transition-state theory on rev-vdW-DF2//r²SCAN+rVV10 (no better than guessing on published processes) gives the initial uptake of (cyclopentadienyl)trimethoxohafnium with no inhibitor on bare Cu(111) versus β-Si₃N₄(0001) with 6.0 OH and 6.0 NH per nm² (precursor partial pressure 10 Pa) (remark: this method missed its lab check on sticking probabilities; first steps on ideal surfaces, not a film's selectivity; the limits are for a further step that takes 1 s or no time; the slab has a lower form; this approach missed its lab check on selectivity) a log₁₀ of uptake rate on Cu(111) over hydroxylated Si₃N₄ (lower limit, 350 °C) of -5.5.